Calculated properties

DFT-r2SCAN gives the Σ19 (331)[1-10] symmetric tilt grain boundary in rock-salt TiC a radius of the largest interstitial hole, to the nearest nucleus of 2.10 Å. DFT-r2SCAN predicts that the asymmetric 48.2° grain boundary (5 -7 1)/(-1 -1 1) (Σ15) in L12 Ni3Si has a radius of the largest interstitial hole, to the nearest nucleus of 1.90 Å. DFT-r2SCAN gives the asymmetric 43.2° grain boundary (5 -8 4)/(-10 -2 1) (Σ35) in CsCl-type IrAl a radius of the largest interstitial hole, to the nearest nucleus of 2.15 Å. DFT-r2SCAN gives the Σ7 (41-50) twin boundary in WC-type WC a radius of the largest interstitial hole, to the nearest nucleus of 2.22 Å.